First-principles data

| crystal | system | theory | remark | result |
|---|---|---|---|---|
| H–Si(110) (one Si–H bond per surface Si) | band of the antisymmetric Si-C stretch of CH3 bonded to Si (mixed with the rock of CH3 bonded to Si; one mode per cell) at the reacting site after the step Si-H* + SiMe3(NMe2) → Si-SiMe3* + HNMe2, 1.3 nm² cell | PBEsol | the product may have lower forms | harmonic vibrational wavenumber ν̃ 667 cm^-1 |
| gaseous CHI2⁺ | singlet, cation of: diiodomethyl radical | ωB97X-D3(BJ) | - | harmonic vibrational wavenumber (mode 1 of 6, in increasing order) 148 cm^-1; harmonic vibrational wavenumber (mode 2 of 6, in increasing order) 583 cm^-1; harmonic vibrational wavenumber (mode 3 of 6, in increasing order) 763 cm^-1; harmonic vibrational wavenumber (mode 4 of 6, in increasing order) 841 cm^-1; harmonic vibrational wavenumber (mode 5 of 6, in increasing order) 1220 cm^-1; harmonic vibrational wavenumber (mode 6 of 6, in increasing order) 3197 cm^-1 |
| OH-terminated amorphous SiO2 (4.1 OH nm⁻²) | band of the skeletal bend at CH bonded to two C (mixed with the C-C stretch of CH bonded to two C; skeletal bend at C bonded to two C and Si; the highest in wavenumber of 3 such; one mode per cell) at the reacting site after the step O-H* + SiPh(OMe)3 → O-SiPh(OMe)2* + MeOH, 1.5 nm² cell | PBEsol | such values missed their lab check in r2SCAN+rVV10; one small patch, and a learned potential made the glass; the product may have lower forms | harmonic vibrational wavenumber ν̃ 990 cm^-1 |
| 4H-SiC | pair made of silicon-site arsenic and antisite carbon on the silicon sublattice, 4H polytype, charge +1, C1 symmetry, local vibrational mode: the 3rd highest of 6 found about its light atoms, mostly of atoms other than the defect's C, in a phonon gap | r2SCAN | its lab check passed, but had no case like this; the defect has a further local mode, which wasn't calculated | ω_harm 700 cm^-1; harmonic wavenumber ν̃ with the defect's carbon-12 atom replaced by carbon-13 700 cm^-1 |
| β-phase Si3N4 (0001) surface with areal densities of 6.0 NH2/nm² and 6.0 NH/nm² | band of the symmetric N-H stretch of weakly hydrogen-bonded NH2 bonded to Si (3 modes per cell) at the reacting site before the step N-H* + Si(nPr)Cl3 → N-Si(nPr)Cl2* + HCl, 1.5 nm² cell | r2SCAN+rVV10 | such values missed their lab check in r2SCAN+rVV10 | intensity-weighted average harmonic wavenumber 3498 cm^-1; harmonic wavenumber ν̃ of the deuterated analogue (D instead of H) 2528 cm^-1 |
| (-111) facet of monoclinic HfO2 hydroxylated to 2.3 terminal and 2.3 bridging OH sites per nm² | band of the antisymmetric Hf-O stretch of O bonded to two Hf (mixed with the antisymmetric Hf-O stretch of O bonded to three Hf; one mode per cell) at the reacting site after the step (O)2HfCl2* + H2O → (O)2HfCl(OH)* + HCl (earlier: HfCl4 binds at O-H and loses Cl as HCl, then the grafted group loses Cl as HCl to another O-H), 1.3 nm² cell | PBEsol | such values missed their lab check in r2SCAN+rVV10; the product may have lower forms | harmonic vibrational wavenumber ν̃ 709 cm^-1 |
| α-Al2O3(0001) (hydroxylated, bridging OH: 15.3 nm⁻²) | band of the bend of OH bonded to two Al (the highest in wavenumber of 3 such; 6 modes per cell) at the reacting site before the step O-H* + Hf(MeCp)2Me(OMe) → O-Hf(MeCp)2(OMe)* + CH4, 1.4 nm² cell | PBEsol | such values missed their lab check in r2SCAN+rVV10 | intensity-weighted average harmonic wavenumber 905 cm^-1 |
| bare Ru(0001) | band of the antisymmetric Ru-O stretch of O bonded to C and three Ru (mixed with the skeletal bend at Ru bonded to O and 9 Ru; 2 modes per cell) at the reacting site before the step OMe* + H* → MeOH (earlier: MeOH dissociates at a bond to H), 1.0 nm² cell | rev-vdW-DF2 | such values missed their lab check in r2SCAN+rVV10 | intensity-weighted average harmonic wavenumber 327 cm^-1 |